Compound & Symmetry & Theory & Principal component of the electric field gradient at the gallium site [×10²¹ V/m²] & Ga quadrupolar asymmetry parameter η$_Q$ & Magnitude of e²qQ/h at the Ga site [MHz] & Highest-frequency Ga NQR line [MHz] \\
\hline
GaPd$_3$Y$_4$ & Pmm2 & r²SCAN & 5.46 & 0.29 & 22.6 & 11.5 \\